Within PBEsol, Ca2 Ga1 Pd3 [R-3m] is found to have a bulk modulus of 99 GPa.
Cd4 Mg1 Se5 [I-4] was studied in PBEsol, where its bulk modulus equals 51 GPa.